Simulation summary

We ran r2SCAN meta-GGA on rhombohedral Na3GdBr6 (space group #148) (metal: Na, start: crystal) (remark: the crystal is unstable) and found that its cathodic limit vs. Na is 1.28 V, its anodic limit vs. Na is 3.57 V and its width of the stable potential window against sodium is 2.29 V.
When monoclinic Na3MgNbO5 (space group #12) (metal: Na) is calculated with r2SCAN meta-GGA, the cathodic limit vs. Na is 0.00 V, the Na capacity of the first reduction step is 0 mAh/g, the anodic limit vs. Na is 2.90 V and the specific capacity for sodium removal in the first oxidation step is 201 mAh/g.
We ran r2SCAN meta-GGA on monoclinic NaBiO2 (space group #15) (metal: Na) and found that its cathodic limit vs. Na is 1.38 V, its Na capacity of the first reduction step is 102 mAh/g, its anodic limit vs. Na is 2.21 V and its specific capacity for sodium removal in the first oxidation step is 20 mAh/g.
We ran r2SCAN meta-GGA on monoclinic Na2Ni2O4I (space group #10) (metal: Na) and found that its cathodic limit vs. Na is 2.53 V, its Na capacity of the first reduction step is 34 mAh/g, its anodic limit vs. Na is 2.75 V and its specific capacity for sodium removal in the first oxidation step is 76 mAh/g.